PBEsol on HSE06 geometries predicts that a H interstitial (H(i)) in theta-Al2O3 (Q = 0, S = 1/2, point group ~Cs) (remark: this charge is never the stable one) has a net spin on all the Al atoms of 0.09 electrons, a net spin on all the H atoms of 0.50 electrons and a net spin on all the O atoms of 0.41 electrons.